Simulation summary

1. the gas-phase protolysis TaH2(NH2)Cp2 + NH3 → TaH(NH2)2Cp2 + H2: transition-state theory with Eckart tunneling on ωB97M-V//ωB97X-D3(BJ) (remark: this method missed its lab check on rates) log10 of the fraction of collisions leading to reaction at 100 °C (high-pressure limit) -21.6, log10 of the fraction of collisions leading to reaction at 200 °C (high-pressure limit) -17.9, log10 of the fraction of collisions leading to reaction at 300 °C (high-pressure limit) -15.5, log10 of the fraction of collisions leading to reaction at 400 °C (high-pressure limit) -13.7
2. S segregated to the Σ3 (112)[1-10] coherent twin STGB in body-centred cubic W, substitutional at W site, 2.71 solute atoms/nm²: LAK + Landauer transport (remark: the same calculation in r2SCAN missed its lab check on pure metals' clean boundaries; may not be converged) change in specific resistance relative to the clean grain boundary 0.37 fΩ m², resistance-area product 1.47 fΩ m², R̄ 51.8 %, area-normalized Landauer conductance 0.3523 ×10¹⁵ S/m²
3. ZrO2(-111) (monoclinic, fluorinated surface, 18.0 F/nm²), ligand transfer F* + HCOOH → HCOO* + HF, which hands HCOO to a top Zr atom (originally bonded to 5 F and 3 O), 1.33 nm² supercell: RPBE//r2SCAN+rVV10 (remark: r2SCAN+rVV10 missed its lab check on barriers; the starting site has a lower form; the surface is metastable, as it has a lower form) energy barrier from the adsorbed state 1.06 eV, E_TS relative to the separated reactants 0.85 eV, reverse barrier from the adsorbed products -0.01 eV
4. CCCC–ScSi(010) adsorption system (scandium/silicon surface termination, Miller indices in the c < a < b setting): RPBE//rev-vdW-DF2 (remark: the same calculation in rev-vdW-DF2 missed its lab check) ΔE_f [CH4(g)/H2(g) reference] 7.56 eV
5. Si2H6* → SiH3SiH2* + H* on Br-precovered, Si-terminated Mo3Si(110) (7.4 Br/nm²), supercell area of 1.35 nm²: rev-vdW-DF2 (remark: this method missed its lab check on clean surfaces' barriers; the layer rearranges into a higher form than its reference, and a lower one may exist) E_a from the adsorbed reactant 0.90 eV, E_TS − E(gas-phase reactant) 0.60 eV
6. CTi (space group Fm-3m), one Ar atom captured by the C monovacancy, Ar coordinated by 6 Ti and 12 C: r2SCAN meta-GGA energy quantum of the softest of the three localised argon vibrations with the host held fixed 37 meV, second-lowest of the three local vibrational mode energies of Ar (host atoms fixed) 37 meV, vibrational quantum hν of Ar in a rigid host (stiffest of three modes) 37 meV
7. abstraction reaction GeCl4 + GeH3 → GeCl3 + GeH3Cl in the gas phase: transition-state theory with Eckart tunneling on CCSD(T)//ωB97X-D3(BJ) (remark: this method's rates of abstraction were about tenfold off measurements; its basis overbinds saddles with such heavy atoms, so the barrier is probably too low) base-10 logarithm of the limiting high-pressure rate constant k_∞ in cm³ molecule⁻¹ s⁻¹ at 100 °C -17.9, base-10 logarithm of the limiting high-pressure rate constant k_∞ in cm³ molecule⁻¹ s⁻¹ at 200 °C -16.7, base-10 logarithm of the limiting high-pressure rate constant k_∞ in cm³ molecule⁻¹ s⁻¹ at 300 °C -16.0, base-10 logarithm of the limiting high-pressure rate constant k_∞ in cm³ molecule⁻¹ s⁻¹ at 400 °C -15.4
8. gas-phase insertion reaction of SiCl2 with Ti(CH3)Cl3 giving Ti(SiCl3)(CH3)Cl2: CCSD(T)//ωB97X-D3(BJ) (remark: the same calculation in ωB97M-V missed its lab check on transition metals' reaction enthalpies) enthalpy of reaction at 298 K -51.0 kJ mol⁻¹
9. diamond cubic Si (space group Fd-3m), Sn on Si's site next to interstitial Cr, charge +1, spin 5/2, about C2v symmetry, nucleus: Si with 3 Si at 2.32 to 2.39 Å, 1 Cr at 2.51 Å and 1 Sn at 2.61 Å, 2.51 Å from the atom with the most spin, mean of 2 alike: DD-PBE0 on HSE06 geometries ∫(ρ↑ − ρ↓) dV over the atom's Voronoi cell 0.111 electrons
10. H interstitial near where Al2SiO5 meets the (0001) face of GaN, GaN(0001) Ga-face/amorphous Al2SiO5, interface 1, 1.8 Å into the Al2SiO5, bonds to 1 O (q = +1), to 1 Si (q = -1), E_F at E_V of GaN, chemical potential from H2 molecules: HISS (remark: one site in one model; its depth differs with its charge; not checked against measurements) defect formation energy E_f for q = +1 -3.05 eV
11. alpha-cristobalite SiO2 (101) surface carrying 4.9 × 10¹⁴ single silanols/cm², band of the bend of OH bonded to Si (mixed with the Si-O stretch of OH bonded to Si; motion of the slab's own bonds; the 3rd highest in wavenumber of 3 such; 2 modes per cell) at the reacting site before the step Hf-O-H* + ZrCl4 → Hf-O-ZrCl3* + HCl (earlier: HfCl4 binds at O-H and loses Cl as HCl, then H2O replaces the grafted group's Cl with OH, releasing HCl (three times)), 1.6 nm² surface cell: r2SCAN+rVV10 (remark: not checked against measurements) infrared band strength per cell for out-of-plane polarisation 54 km/mol
12. NH2/NH-terminated β-Si3N4(0001) with 6.0 NH2 nm⁻² and 6.0 NH nm⁻², N atom (in C8H20N3W; bonded to 2 H and W) of the adsorbed product of the step N-W(NtBu)2(NMe2)* + NH3 → N-W(NtBu)2(NH2)* + HNMe2 (earlier: W(NtBu)2(NMe2)2 binds at N-H and loses NMe2 as HNMe2), adsorbed at an areal density of 0.67/nm²: r2SCAN on r2SCAN+rVV10 geometries (remark: the product may have lower forms) atoms-in-molecules (AIM) charge on N in the ground state -1.35 e, Bader charge on N in the core-hole state, including the charge of the hole -1.26 e, number of electrons gained by the adsorbate on core-hole formation from Bader analysis, which overestimates the charge transfer 0.18